Simulation summary

HSE06 on r2SCAN geometries predicts that an O atom (bonded to 1 Ga and 2 Zn; to 2 Ga and 2 Zn without the defect; 2.87 Å from the defect) at an O vacancy (charge +2; the missing O was bonded to 1 In, 1 Ga and 1 Zn; nearest metals Ga at 2.2 Å, In at 2.3 Å, Zn at 2.3 Å, Zn at 2.7 Å and Zn at 3.2 Å) in a-InGaZnO4 (cooling rate 3 K/ps) (remark: such values missed their lab check; a learned potential made the glass) has a ¹⁷O quadrupole coupling constant (C_Q) of -4.17 MHz.